First-principles data

According to r2SCAN+rVV10, cubic ZnS (110) covered by Mo2N (100) (remark: this method failed a lab check: work of separation) has a work of separation (WoS) of 1.35 J/m^2.

At the r2SCAN+rVV10 level, YCuO2 (10-10) covered by CsS (011) shows a work of separation (WoS) of 0.234 J/m^2, a shortest interatomic distance across the interface of 3.08 angstrom and an interface dipole of -0.634 eV.

According to r2SCAN+rVV10, P63mc ZnO(11-20) on Pmc21 InGaN2(100) [wurtzite (11-20)], fit 3 has a work of separation (WoS) of 3.02 J/m^2, a shortest interatomic distance across the interface of 1.98 angstrom and an interface dipole of 0.675 eV.

According to r2SCAN+rVV10, hexagonal CdSe (10-10) covered by La2BiO2 (101) (remark: this method failed a lab check: work of separation) has a work of separation (WoS) of 0.842 J/m^2.

According to r2SCAN+rVV10, Pnma MoO3(100) on Fm-3m MgO(100) has a work of separation (WoS) of 0.363 J/m^2, a shortest interatomic distance across the interface of 2.38 angstrom and an interface dipole of 1.68 eV.

At the r2SCAN+rVV10 level, SiGe (110) covered by Au (110) (remark: this method failed a lab check: work of separation) shows a work of separation (WoS) of 2.22 J/m^2.

At the r2SCAN+rVV10 level, P21/c Pd7Se2(10-1) on P4/nmm WO3(001) (remark: this method failed a lab check: work of separation) shows a work of separation (WoS) of 0.690 J/m^2.

According to r2SCAN+rVV10, AlN (10-10) covered by MgSiN2 (120), fit 2 has a work of separation (WoS) of 4.81 J/m^2, a shortest interatomic distance across the interface of 1.78 angstrom and an interface dipole of -0.348 eV.